crystal; case; theory; remark; result
In2O3 in the amorphous phase; "O atom (bonded to 4 In; 3.00 Å from the defect) at interstitial H (charge -1; as H on metal; nearest metals In at 1.9 Å, In at 2.8 Å, In at 2.8 Å, In at 3.1 Å and In at 3.5 Å)"; HSE06 on r2SCAN geometries; "such values missed their lab check; a learned potential made the glass; usually not the lowest form at this charge"; oxygen-17 quadrupolar coupling C_Q -3.55 MHz
amorphous ternary oxide containing indium and gallium in a mole ratio of 2 to 1; O atom (bonded to 3 In and 1 Ga at 2.01 to 2.22 Å), defect-free, quenched sample 8; HSE06 on r2SCAN geometries; "such values missed their lab check; a learned potential made the glass"; oxygen-17 quadrupolar coupling C_Q -2.12 MHz
amorphous ternary oxide containing indium and gallium in a mole ratio of 1 to 5; O atom (bonded to 3 Ga at 1.82 to 2.08 Å), defect-free, quenched sample 6; DFT-r2SCAN; "such values missed their lab check; a learned potential made the glass"; "oxygen-17 quadrupolar coupling C_Q 6.39 MHz; electric-field-gradient (EFG) asymmetry η 0.57"
amorphous InGaZnO_x (In/Ga/Zn molar ratio 3/1/2); "O atom (bonded to 1 In and 3 Zn; 2.98 Å from the defect) at an O vacancy with one H 3.6 Å away (charge -1; as H on metal; the missing O was bonded to 3 In and 1 Ga; the metals nearest to the vacant site are Zn at 1.5 Å, Ga at 1.6 Å, In at 2.5 Å, Zn at 2.8 Å and Zn at 3.5 Å)"; DFT-r2SCAN; "such values missed their lab check; a learned potential made the glass; it may ionize in a larger cell; metals trap two of the electrons, and in HSE06 such forms are almost never as stable as charge +1"; "oxygen-17 quadrupolar coupling C_Q 2.07 MHz; electric-field-gradient (EFG) asymmetry η 0.70"
amorphous InGaZnO_x (In/Ga/Zn molar ratio 1/4/1); "O atom (bonded to 2 Ga and 1 Zn; 3.74 Å from the defect) at interstitial H (charge -1; as a hydroxyl; nearest metals Ga at 2.4 Å, Zn at 2.5 Å, Ga at 2.8 Å, In at 2.8 Å and Zn at 3.0 Å)"; DFT-r2SCAN; "such values missed their lab check; a learned potential made the glass; metals trap two of the electrons, and in HSE06 such forms are almost never as stable as charge +1"; "oxygen-17 quadrupolar coupling C_Q 4.49 MHz; electric-field-gradient (EFG) asymmetry η 0.71"
amorphous ternary oxide containing indium and zinc in a mole ratio of 1 to 2; "O atom (bonded to 4 Zn; 3.22 Å from the defect) at interstitial H (charge -1; as a hydroxyl; nearest metals Zn at 2.5 Å, Zn at 2.5 Å, In at 2.7 Å, In at 2.9 Å and Zn at 3.0 Å)"; HSE06 on r2SCAN geometries; "such values missed their lab check; a learned potential made the glass; it may ionize in a larger cell; metals trap two of the electrons, and in HSE06 such forms are almost never as stable as charge +1; includes a lasting rearrangement of the glass"; oxygen-17 quadrupolar coupling C_Q 2.68 MHz
amorphous ternary oxide containing indium and zinc in a mole ratio of 2 to 1; "O atom (bonded to 3 In and 1 Zn; 3.70 Å from the defect) at an O vacancy (charge +2; the missing O was bonded to 3 In and 1 Zn; nearest metals In at 2.0 Å, Zn at 2.4 Å, In at 2.5 Å, In at 2.6 Å and Zn at 3.2 Å)"; DFT-r2SCAN; "such values missed their lab check; a learned potential made the glass; the sign means little, as η is near 1"; "oxygen-17 quadrupolar coupling C_Q -1.90 MHz; electric-field-gradient (EFG) asymmetry η 0.96"
amorphous ternary oxide containing indium and zinc in a mole ratio of 5 to 1; "O atom (neighbours In at 2.10 Å (which has 5 O), In at 2.14 Å (5 O), In at 2.19 Å (5 O); 3.18 Å from the defect) at an O vacancy (charge +2; the missing O was bonded to 3 In; nearest metals In at 2.3 Å, In at 2.5 Å, In at 3.2 Å, In at 3.6 Å and In at 3.7 Å)"; DFT-r2SCAN; "such values missed their lab check; a learned potential made the glass; includes a lasting rearrangement of the glass; the sign means little, as η is near 1"; "oxygen-17 quadrupolar coupling C_Q -4.27 MHz; electric-field-gradient (EFG) asymmetry η 0.99"
amorphous Ga-Zn oxide (Ga:Zn = 1:1); "O atom (bonded to 1 Ga and 2 Zn; 2.74 Å from the defect) at interstitial H (charge +1; as a hydroxyl; nearest metals Ga at 2.4 Å, Zn at 2.5 Å, Ga at 2.6 Å, Zn at 3.1 Å and Zn at 3.1 Å)"; HSE06 on r2SCAN geometries; "such values missed their lab check; a learned potential made the glass; includes a lasting rearrangement of the glass"; oxygen-17 quadrupolar coupling C_Q 4.74 MHz
amorphous ternary oxide containing gallium and zinc in a mole ratio of 2 to 1; "O atom (bonded to 2 Ga and 1 Zn; 1.66 Å from the defect) at interstitial H (charge -1; as a hydroxyl; nearest metals Ga at 2.4 Å, Ga at 2.4 Å, Ga at 2.7 Å, Zn at 2.8 Å and Ga at 3.1 Å)"; LAK on r2SCAN geometries; "such values missed their lab check; a learned potential made the glass; metals trap two of the electrons; includes a lasting rearrangement of the glass; the sign means little, as η is near 1"; oxygen-17 quadrupolar coupling C_Q 3.61 MHz
amorphous Ga2O3; "O atom (bonded to 3 Ga; 2.66 Å from the defect) at an O vacancy holding two H (charge +2; as one H on metal and a hydroxyl; the missing O was bonded to 3 Ga; nearest metals Ga at 1.8 Å, Ga at 1.9 Å, Ga at 2.3 Å, Ga at 3.0 Å and Ga at 3.7 Å)"; DFT-r2SCAN; "such values missed their lab check; a learned potential made the glass"; "oxygen-17 quadrupolar coupling C_Q 5.74 MHz; electric-field-gradient (EFG) asymmetry η 0.64"
amorphous InGaZnO_x (In/Ga/Zn molar ratio 3/2/1); "O atom (bonded to 2 In, 1 Ga and 1 Zn; 2.85 Å from the defect) at an O vacancy (charge +2; the missing O was bonded to 1 In, 1 Ga and 1 Zn; nearest metals In at 2.2 Å, Ga at 2.5 Å, Zn at 2.7 Å, Zn at 2.7 Å and In at 3.5 Å)"; LAK on r2SCAN geometries; "such values missed their lab check; a learned potential made the glass"; oxygen-17 quadrupolar coupling C_Q -3.76 MHz
amorphous InGaZnO_x (In/Ga/Zn molar ratio 1/2/1); "O atom (bonded to 1 In, 2 Ga and 1 Zn; 3.82 Å from the defect) at interstitial H (charge -1; as a hydroxyl; nearest metals Ga at 2.3 Å, Ga at 2.3 Å, Zn at 2.8 Å, Zn at 3.0 Å and In at 3.0 Å)"; LAK on r2SCAN geometries; "such values missed their lab check; a learned potential made the glass; metals trap two of the electrons, and in HSE06 such forms are almost never as stable as charge +1; includes a lasting rearrangement of the glass"; oxygen-17 quadrupolar coupling C_Q -3.46 MHz
amorphous ternary oxide containing indium and gallium in a mole ratio of 1 to 1; "O atom (bonded to 3 In and 1 Ga; to 3 In without the defect; 2.28 Å from the defect) at interstitial H (charge -1; as a hydroxyl; nearest metals In at 2.5 Å, In at 2.5 Å, In at 2.6 Å, In at 2.8 Å and Ga at 3.0 Å)"; LAK on r2SCAN geometries; "such values missed their lab check; a learned potential made the glass; metals trap two of the electrons, and in HSE06 such forms are almost never as stable as charge +1; includes a lasting rearrangement of the glass"; oxygen-17 quadrupolar coupling C_Q -3.38 MHz
amorphous In-Ga-Zn oxide (In:Ga:Zn = 1:3:6); "O atom (bonded to 2 In and 2 Zn; 3.85 Å from the defect) at interstitial H (charge -1; as H on metal; nearest metals Zn at 1.6 Å, Zn at 1.9 Å, Zn at 2.7 Å, Ga at 2.9 Å and Zn at 3.3 Å)"; LAK on r2SCAN geometries; "such values missed their lab check; a learned potential made the glass; usually not the lowest form at this charge; includes a lasting rearrangement of the glass; the sign means little, as η is near 1"; oxygen-17 quadrupolar coupling C_Q 1.69 MHz
amorphous InGaZnO_x (In/Ga/Zn molar ratio 2/1/3); O atom (bonded to 2 In and 1 Zn at 1.96 to 2.14 Å), defect-free, quenched sample 3; HSE06 on r2SCAN geometries; "such values missed their lab check; a learned potential made the glass"; oxygen-17 quadrupolar coupling C_Q -3.72 MHz
amorphous InGaZnO_x (In/Ga/Zn molar ratio 2/3/1); "O atom (bonded to 1 In and 2 Ga; 2.63 Å from the defect) at interstitial H (charge -1; as a hydroxyl; nearest metals Ga at 2.3 Å, Ga at 2.3 Å, Ga at 2.7 Å, In at 2.8 Å and In at 2.9 Å)"; HSE06 on r2SCAN geometries; "such values missed their lab check; a learned potential made the glass; metals trap two of the electrons, and in HSE06 such forms are almost never as stable as charge +1"; oxygen-17 quadrupolar coupling C_Q 5.86 MHz
amorphous InGaZnO_x (In/Ga/Zn molar ratio 3/1/1); "O atom (bonded to 3 In; 3.65 Å from the defect) at an O vacancy (charge +2; the missing O was bonded to 2 In, 1 Ga and 1 Zn; nearest metals Zn at 2.3 Å, In at 2.5 Å, In at 2.7 Å, Ga at 2.9 Å and In at 3.1 Å)"; DFT-r2SCAN; "such values missed their lab check; a learned potential made the glass"; "oxygen-17 quadrupolar coupling C_Q 4.61 MHz; electric-field-gradient (EFG) asymmetry η 0.69"
amorphous In-Ga-Zn oxide (In:Ga:Zn = 4:1:1); "O atom (of a hydroxyl; neighbours In at 2.28 Å (which has 6 O), In at 2.41 Å (6 O), In at 2.48 Å (6 O); H at 0.965 Å; 0.97 Å from the defect) at interstitial H (charge +1; as a hydroxyl; nearest metals In at 2.7 Å, Zn at 2.7 Å, Zn at 2.8 Å, In at 2.8 Å and In at 2.9 Å)"; DFT-r2SCAN; "such values missed their lab check; a learned potential made the glass"; "oxygen-17 quadrupolar coupling C_Q -6.75 MHz; electric-field-gradient (EFG) asymmetry η 0.49"
amorphous InGaZnO4 generated with a cooling rate of 3 K/ps; "O atom (bonded to 1 In, 1 Ga and 1 Zn; 3.32 Å from the defect) at an O vacancy holding one H (charge +1; as H on metal; the missing O was bonded to 1 In, 1 Ga and 1 Zn; nearest metals Ga at 1.9 Å, Zn at 1.9 Å, In at 2.2 Å, Ga at 3.5 Å and Ga at 3.5 Å)"; HSE06 on r2SCAN geometries; "such values missed their lab check; a learned potential made the glass"; oxygen-17 quadrupolar coupling C_Q 5.15 MHz
amorphous InGaZnO_x (In/Ga/Zn molar ratio 5/1/3); O atom (bonded to 2 In and 2 Zn at 1.99 to 2.19 Å), defect-free, quenched sample 6; HSE06 on r2SCAN geometries; "such values missed their lab check; a learned potential made the glass"; oxygen-17 quadrupolar coupling C_Q 3.56 MHz
amorphous ternary oxide containing gallium and zinc in a mole ratio of 5 to 1; "O atom (bonded to 2 Ga and 1 Zn; 1.67 Å from the defect) at interstitial H (charge -1; as a hydroxyl; nearest metals Ga at 2.4 Å, Ga at 2.6 Å, Zn at 2.6 Å, Ga at 2.7 Å and Zn at 2.9 Å)"; LAK on r2SCAN geometries; "such values missed their lab check; a learned potential made the glass; metals trap two of the electrons; includes a lasting rearrangement of the glass; the sign means little, as η is near 1"; oxygen-17 quadrupolar coupling C_Q -3.58 MHz
amorphous InGaZnO_x (In/Ga/Zn molar ratio 4/2/3); "O atom (bonded to 2 In, 1 Ga and 1 Zn; to 2 In and 1 Ga without the defect; 2.72 Å from the defect) at an O vacancy holding one H (charge -1; as H on metal; the missing O was bonded to 1 In, 1 Ga and 2 Zn; nearest metals Zn at 1.6 Å, Ga at 1.7 Å, Zn at 2.0 Å, In at 2.6 Å and Zn at 3.2 Å)"; DFT-r2SCAN; "such values missed their lab check; a learned potential made the glass; it may ionize in a larger cell; metals trap two of the electrons, and in HSE06 such forms are almost never as stable as charge +1"; "oxygen-17 quadrupolar coupling C_Q -3.95 MHz; electric-field-gradient (EFG) asymmetry η 0.61"
amorphous ternary oxide containing gallium and zinc in a mole ratio of 1 to 2; "O atom (bonded to 1 Ga and 2 Zn; 3.59 Å from the defect) at an O vacancy holding one H (charge -1; as H on metal; the missing O was bonded to 1 Ga and 3 Zn; nearest metals Zn at 1.8 Å, Zn at 1.9 Å, Zn at 1.9 Å, Ga at 2.3 Å and Zn at 3.2 Å)"; LAK on r2SCAN geometries; "such values missed their lab check; a learned potential made the glass; metals trap two of the electrons, and in HSE06 such forms are almost never as stable as charge +1; the sign means little, as η is near 1"; oxygen-17 quadrupolar coupling C_Q 3.44 MHz
amorphous ternary oxide containing indium and gallium in a mole ratio of 1 to 2; "O atom (bonded to 1 In and 2 Ga; 3.69 Å from the defect) at an O vacancy holding two H (charge +2; as one H on metal and a hydroxyl; the missing O was bonded to 2 In and 1 Ga; nearest metals Ga at 1.9 Å, In at 2.3 Å, In at 2.4 Å, In at 3.4 Å and Ga at 3.5 Å)"; DFT-r2SCAN; "such values missed their lab check; a learned potential made the glass; includes a lasting rearrangement of the glass"; "oxygen-17 quadrupolar coupling C_Q 5.85 MHz; electric-field-gradient (EFG) asymmetry η 0.43"
amorphous In-Zn oxide (In:Zn = 1:5); "O atom (bonded to 1 In and 3 Zn; 3.98 Å from the defect) at interstitial H (charge -1; as H on metal; nearest metals Zn at 1.6 Å, Zn at 1.8 Å, Zn at 2.2 Å, Zn at 3.3 Å and Zn at 3.3 Å)"; LAK on r2SCAN geometries; "such values missed their lab check; a learned potential made the glass; usually not the lowest form at this charge; includes a lasting rearrangement of the glass"; oxygen-17 quadrupolar coupling C_Q -1.88 MHz
amorphous InGaZnO_x (In/Ga/Zn molar ratio 5/1/6); O atom (bonded to 4 Zn at 1.89 to 2.04 Å), defect-free, quenched sample 7; DFT-r2SCAN; "such values missed their lab check; a learned potential made the glass"; "oxygen-17 quadrupolar coupling C_Q 1.70 MHz; electric-field-gradient (EFG) asymmetry η 0.10"
amorphous InGaZnO_x (In/Ga/Zn molar ratio 1/3/2); "O atom (bonded to 2 Ga and 1 Zn; 2.78 Å from the defect) (the higher in coupling of 2 such) at interstitial H (charge +1; as a hydroxyl; nearest metals Ga at 2.3 Å, Ga at 2.4 Å, Zn at 2.5 Å, Zn at 2.9 Å and Ga at 3.1 Å)"; LAK on r2SCAN geometries; "such values missed their lab check; a learned potential made the glass; includes a lasting rearrangement of the glass"; oxygen-17 quadrupolar coupling C_Q 5.63 MHz
amorphous InGaZnO_x (In/Ga/Zn molar ratio 2/1/1); "O atom (bonded to 1 In, 1 Ga and 1 Zn; 3.23 Å from the defect) at interstitial H (charge -1; as H on metal; nearest metals In at 1.8 Å, In at 1.9 Å, Zn at 2.7 Å, Zn at 3.0 Å and In at 3.2 Å)"; LAK on r2SCAN geometries; "such values missed their lab check; a learned potential made the glass; usually not the lowest form at this charge"; oxygen-17 quadrupolar coupling C_Q 1.92 MHz
amorphous ternary oxide containing indium and zinc in a mole ratio of 1 to 1; "O atom (bonded to 2 In and 2 Zn; 3.53 Å from the defect) at an O vacancy holding one H (charge +1; as H on metal; the missing O was bonded to 1 In and 3 Zn; nearest metals In at 1.8 Å, Zn at 2.1 Å, Zn at 2.3 Å, Zn at 3.1 Å and Zn at 3.3 Å)"; DFT-r2SCAN; "such values missed their lab check; a learned potential made the glass; includes a lasting rearrangement of the glass"; "oxygen-17 quadrupolar coupling C_Q -3.62 MHz; electric-field-gradient (EFG) asymmetry η 0.30"
amorphous ternary oxide containing indium and zinc in a mole ratio of 1 to 3; "O atom (bonded to 2 In and 2 Zn; 2.74 Å from the defect) at an O vacancy with one H 4.1 Å away (charge -1; as H on metal; the missing O was bonded to 1 In and 3 Zn; the metals nearest to the vacant site are In at 1.4 Å, Zn at 1.8 Å, Zn at 2.1 Å, Zn at 2.7 Å and Zn at 3.3 Å)"; HSE06 on r2SCAN geometries; "such values missed their lab check; a learned potential made the glass; it may ionize in a larger cell; metals trap two of the electrons, and in HSE06 such forms are almost never as stable as charge +1; the sign means little, as η is near 1"; oxygen-17 quadrupolar coupling C_Q 2.07 MHz
amorphous InGaZnO_x (In/Ga/Zn molar ratio 1/1/2); "O atom (bonded to 2 In and 2 Zn; 3.21 Å from the defect) at interstitial H (charge +1; as a hydroxyl; nearest metals Ga at 2.5 Å, Zn at 2.6 Å, Ga at 2.7 Å, In at 2.7 Å and In at 2.8 Å)"; HSE06 on r2SCAN geometries; "such values missed their lab check; a learned potential made the glass; includes a lasting rearrangement of the glass"; oxygen-17 quadrupolar coupling C_Q 1.29 MHz